Compound	Space group	Case	Method	Remark	Surface energy [J m⁻²]
Hf₅CN₄	C2/m	(100)-oriented surface, slab thickness = 18.5 Å	HSE06	doubtful: it includes the strain energy of another functional's geometry	2.6